First-principles data

According to DFT (r2SCAN), monoclinic ordered Al$_{0.75}$Ga$_{0.25}$P$_{0.5}$Sb$_{0.5}$ (Pm) has an average electron effective mass of 0.41 m₀. At the DFT-PBEsol level, K2AgCuTe2 (P-6m2) shows an average electron effective mass of 0.07 m₀. According to DFT (r2SCAN), trigonal Mg$_{2}$CaAsP (P3m1) (1/1 SL) has an average electron effective mass of 0.40 m₀. At the DFT (r2SCAN) level, rhombohedral Sn$_{3}$SbO$_{4}$F$_{3}$ (R3) (remark: doubtful) shows an average electron effective mass of 2.07 m₀. According to DFT (r2SCAN), tetragonal lithium bismuth tungsten oxide (LiBiW$_{2}$O$_{8}$) (I-4) has an average electron effective mass of 1.29 m₀. At the DFT-PBEsol level, Sr2YFeO6 (Fm-3m) (remark: not the ground state; doubtful: the gap is so narrow that the bands may be inverted) shows an average electron effective mass of 0.75 m₀. According to r²SCAN+rVV10, ZnCd3As4P4 (P1) has an average electron effective mass of 0.25 m₀. According to DFT-PBEsol, trigonal calcium zinc oxide (CaZn$_{2}$O$_{3}$) (P31m) has an average electron effective mass of 0.24 m₀. According to DFT-PBEsol, trigonal Y$_{2}$S$_{2}$Te (P-3m1) has an average electron effective mass of 0.60 m₀. According to DFT-PBEsol, tetragonal calcium magnesium sulfide (CaMgS$_{2}$) (P4/mmm) has an average electron effective mass of 0.34 m₀. At the TASK level, BaSrCa2O2Te2 (P3m1) shows an average electron effective mass of 0.51 m₀. At the HISS level, monoclinic barium cadmium aluminum oxide (Ba$_{2}$CdAl$_{2}$O$_{6}$) (C2/m) shows an average electron effective mass of 0.39 m₀. According to BEEF-vdW, triclinic ordered TiS$_{2}$Br$_{1.5}$Cl$_{0.5}$ (P1) has an average electron effective mass of 3.34 m₀. At the r²SCAN+rVV10 level, rhombohedral bismuth thallium selenide (BiTlSe$_{3}$) (R3m) shows an average electron effective mass of 0.23 m₀. According to DFT-PBEsol, Cd4SnSiO8 (F-43m) has an average electron effective mass of 0.20 m₀. At the DFT (r2SCAN) level, monoclinic BaHBrCl (Pm) (remark: doubtful) shows an average electron effective mass of 0.60 m₀.